Within CHGNet 0.3.0+D3(BJ) (machine-learned potential), ordered In₀.₂₅Ga₀.₇₅P₀.₇₅As₀.₂₅ [R3m] (biaxially strained by -1% in the (0001) plane) (remark: without LO-TO splitting) is found to have a top optical phonon of 261 cm⁻¹.